DFT results

r²SCAN+U run on cubic Al4Cu3GdO12 (Im-3, no. 204) finished: crystallographic density D_x = 5.94 g/cm^3, E_hull (compound itself excluded from the hull) = 14 meV atom⁻¹
DFT-r2SCAN run on monoclinic Zr7C6 (C2/m, no. 12) finished: crystallographic density D_x = 6.42 g/cm^3, E_hull (compound itself excluded from the hull) = 13 meV atom⁻¹, cohesive energy = 7.55 eV atom⁻¹, N(E_F) = 0.19 per eV per atom